First-principles data

When an ordered monolayer of the carboxylic acid C7H6O2 (R-COOH → RCOO* + H*, R = phenyl, H* on a surface anion) on clean monoclinic WO3(001) (surface density 1.84 molecules per nm², 1 in each cell) is calculated with r2SCAN+rVV10 on rev-vdW-DF2 geometries (remark: not checked against measurements; protons moved, so the layer isn't quite the equation's product), the reaction energy per molecule relative to the uncoated surface and gas-phase molecules (negative = favorable) is -1.53 eV.

When an ordered monolayer of the carboxylic acid C3H6O2 (R-COOH → RCOO* + ½ H2, R = ethyl) on adsorbate-free Cu(100) surface (surface density 4.51 molecules per nm², 2 in each cell) is calculated with BEEF-vdW on rev-vdW-DF2 geometries (remark: not checked against measurements), the reaction energy per molecule relative to the uncoated surface and gas-phase molecules (negative = favorable) is -0.76 eV and the Φ_bare is 4.73 eV.

We ran BEEF-vdW on rev-vdW-DF2 geometries on an ordered monolayer of the phosphonic acid C6H7O3P (R-PO(OH)2 → RPO3* + H2, R = phenyl) on bare TiN(100) (4.48 molecules per nm², 2 per cell) (remark: not checked against measurements) and found that its reaction energy per molecule relative to the uncoated surface and gas-phase molecules (negative = favorable) is -2.52 eV and its Φ_bare is 3.14 eV.

When an ordered monolayer of the phosphonic acid C8H19O3P (R-PO(OH)2 → RPO3* + H2, R = octyl) on adsorbate-free Co(0001) surface (surface density 4.76 molecules per nm², 1 in each cell) is calculated with BEEF-vdW on rev-vdW-DF2 geometries (remark: not checked against measurements), the reaction energy per molecule relative to the uncoated surface and gas-phase molecules (negative = favorable) is -1.34 eV and the Φ_bare is 5.14 eV.

When an ordered monolayer of the carboxylic acid C5H10O2 (R-COOH → RCOO* + H*, R = butyl, H* on a surface anion) on clean monoclinic HfO2(-111) (surface density 4.58 molecules per nm², 2 in each cell) is calculated with optB88-vdW on rev-vdW-DF2 geometries (remark: not checked against measurements), the reaction energy per molecule relative to the uncoated surface and gas-phase molecules (negative = favorable) is -2.53 eV.

We ran r2SCAN+rVV10 on rev-vdW-DF2 geometries on an ordered monolayer of the alcohol C18H38O (R-OH → RO* + ½ H2, R = octadecyl) on bare W(110) (3.54 molecules per nm², 1 per cell) (remark: not checked against measurements) and found that its reaction energy per molecule relative to the uncoated surface and gas-phase molecules (negative = favorable) is -3.23 eV and its Φ_bare is 5.02 eV.

We ran BEEF-vdW on rev-vdW-DF2 geometries on an ordered monolayer of the phosphonic acid C11H23O3P (R-PO(OH)2 → RPO3H* + H*, R = undec-10-enyl, H* on a surface anion) on uncoated Cu2O(111) substrate (surface density 4.84 molecules per nm², 3 in each cell) (remark: not checked against measurements; a non-stoichiometric surface may be more stable; not every molecule is bonded to the surface; protons moved, so the layer isn't quite the equation's product; includes a rearrangement of the surface) and found that its reaction energy per molecule relative to the uncoated surface and gas-phase molecules (negative = favorable) is -2.08 eV.

When an ordered monolayer of the amine C6H7N (R-NH2 → RNH2*, R = phenyl) on bare anatase TiO2(101) (2.58 molecules per nm², 1 per cell) is calculated with BEEF-vdW on rev-vdW-DF2 geometries (remark: not checked against measurements), the reaction energy per molecule relative to the uncoated surface and gas-phase molecules (negative = favorable) is -1.07 eV.